monoclinic Cd$_{3}$Hg$_{6}$Se$_{4}$Te$_{8}$Zn$_{3}$ (C2, monoclinic) by PBEsol -> excess enthalpy over a mechanical mixture of Pmm2 Hg$_{3}$Zn$_{3}$Se$_{2}$Te$_{4}$ and Pmm2 Hg$_{3}$Cd$_{3}$Se$_{2}$Te$_{4}$ -1.906 meV per atom